{"compound": "2D heterostructure ZrSe2/WS2", "method": "r2SCAN+rVV10", "binding energy Eb [meV/Å^2]": 15.78, "interlayer separation [Å]": 3.397, "interfacial dipole [eV]": 0.058}
{"compound": "In2Se3-oct on TiNBr", "method": "r2SCAN+rVV10", "binding energy Eb [meV/Å^2]": 11.20, "interlayer separation [Å]": 3.485, "interfacial dipole [eV]": 0.037}
{"compound": "2D heterostructure PtTe2/ZrNI", "method": "r2SCAN+rVV10", "binding energy Eb [meV/Å^2]": 14.18, "interlayer separation [Å]": 3.85, "interfacial dipole [eV]": 0.124}
{"compound": "In2Se3-oct on HfSeS", "method": "r2SCAN+rVV10", "binding energy Eb [meV/Å^2]": 13.27, "interlayer separation [Å]": 3.376, "interfacial dipole [eV]": 0.006}
{"compound": "2D heterostructure GaS/WSSe", "method": "r2SCAN+rVV10", "binding energy Eb [meV/Å^2]": 15.11, "interlayer separation [Å]": 3.545, "interfacial dipole [eV]": -0.012}
{"compound": "InSe on ZrNI", "method": "r2SCAN+rVV10", "binding energy Eb [meV/Å^2]": 13.04, "interlayer separation [Å]": 3.636, "interfacial dipole [eV]": 0.089}
{"compound": "2D heterostructure ZnPS3/InSe", "method": "r2SCAN+rVV10", "binding energy Eb [meV/Å^2]": 12.42, "interlayer separation [Å]": 3.522, "interfacial dipole [eV]": -0.038}
{"compound": "SnS2 on WS2", "method": "r2SCAN+rVV10", "binding energy Eb [meV/Å^2]": 15.00, "interlayer separation [Å]": 3.40, "interfacial dipole [eV]": -0.008}